DFT results

MgAuZn2 [P4/mmm, No. 123]
functional: r²SCAN
remark: without LO-TO splitting
highest Γ-point phonon frequency: 268 cm-1

Sc4InGaN6 [P2/m, No. 10]
functional: PET-OMat-S (machine-learned potential)
remark: without LO-TO splitting
highest Γ-point phonon frequency: 633 cm-1

γ-titanium monoaluminide [P4/mmm, No. 123], +3.6% shear, axes [001] and [110]
functional: PBEsol
remark: without LO-TO splitting
highest Γ-point phonon frequency: 321 cm-1

ZrNbCr4 [F-43m, No. 216]
functional: PBEsol
remark: without LO-TO splitting
highest Γ-point phonon frequency: 390 cm-1

Ba2CdGa2O6 [C2/m, No. 12]
functional: r²SCAN
remark: without LO-TO splitting
highest Γ-point phonon frequency: 743 cm-1

Sc3C2 [R-3c, No. 167]
functional: PET-OMat-S (machine-learned potential)
remark: without LO-TO splitting
highest Γ-point phonon frequency: 532 cm-1

NiPdAu2Sb8 [I4/mmm]
functional: HSE06
remark: without LO-TO splitting
highest Γ-point phonon frequency: 142 cm-1

HfNi [P4/nmm, No. 129]
functional: SOGGA
remark: without LO-TO splitting
highest Γ-point phonon frequency: 184 cm-1

Hg2Zn4TeSSe4 [C2, No. 5], +1.2% shear, axes [100] and [010]
functional: PBEsol
remark: without LO-TO splitting
highest Γ-point phonon frequency: 291 cm-1

Ba2TiPdO6 [Fm-3m]
functional: PBEsol
remark: without LO-TO splitting
highest Γ-point phonon frequency: 721 cm-1

Li2BaSe2 [P-3m1]
functional: PBEsol+D3(BJ)
remark: without LO-TO splitting
highest Γ-point phonon frequency: 380 cm-1

Pb2SrS3 [Immm, No. 71]
functional: PET-MAD-S 1.6 (machine-learned potential)
remark: without LO-TO splitting
highest Γ-point phonon frequency: 222 cm-1

TiPdPtAu [I-4m2, No. 119]
functional: r²SCAN
remark: without LO-TO splitting
highest Γ-point phonon frequency: 208 cm-1

HfAlS [P4/nmm, No. 129]
functional: PBEsol
remark: without LO-TO splitting
highest Γ-point phonon frequency: 451 cm-1

CGeSi4 [Cm]
functional: PBEsol
remark: without LO-TO splitting
highest Γ-point phonon frequency: 723 cm-1

Ag2CdGeCl6 [R3, No. 146], fixed Ag2PbGeCl6 cell
functional: PBEsol
remark: without LO-TO splitting
highest Γ-point phonon frequency: 228 cm-1